First-principles data

According to r2SCAN ΔSCF, carbon incorporated on the arsenic sublattice (CAs) in zinc-blende gallium arsenide (charge -1, atom: As with 4 Ga at 2.45 to 2.52 Å, 3.9 Å from the defect) (remark: such values missed their lab check; one k-point can split like atoms by about 0.3 eV) has an EB(As 3d) − EB(As 3d, perfect crystal) of -0.29 eV, an initial-state contribution to the As 3d core-level shift relative to the perfect crystal of -0.28 eV and a final-state term of the As 3d CLS (referenced to the defect-free bulk) of -0.01 eV.
At the r2SCAN ΔSCF on HSE06 geometries level, an As atom (bonded to 2 Ga at 2.48 Å and 2 In at 2.63 to 2.70 Å; 3.6 Å from the defect's centre; 4.0 Å into the In0.5Ga0.5As from the interface) at O on As's site with added H (charge 0; 4.4 Å into the In0.5Ga0.5As from the interface) in a stack of Al₂O₃ on the As-terminated In₀.₅Ga₀.₅As(001) surface (remark: atoms' shifts narrowly missed their lab check; one small model of the interface; the alloy is an ordered stand-in) shows an As 3d core-level shift relative to the same atom in the defect-free structure of 0.02 eV.